Calculated properties

Calculations on MgAl2Se4 (P-42m) (P222 order) with LDA (remark: doubtful: it includes the strain energy of another functional's geometry) yield a ΔE relative to the P-42m configuration of 0.044 meV per atom.